r²SCAN+rVV10 run on C7H17NaO10 in No. 4 finished: energy above the convex hull = 147 meV per atom, crystal binding energy relative to isolated atoms = 4.32 eV/atom, mass per unit volume = 1.69 g/cc
r²SCAN+rVV10 run on EuSn2Br6 in No. 166 finished: occupation n_5d per Eu atom = 1.2, occupation n_4f per Eu atom = 6.9, barycentre of the filled part of the Eu 4f band referenced to the Fermi energy = -0.14 eV, occupation n_5s per Sn atom = 2.0, barycentre of the filled part of the Sn 5s band referenced to the Fermi energy = -7.10 eV, occupation n_5p per Sn atom = 1.4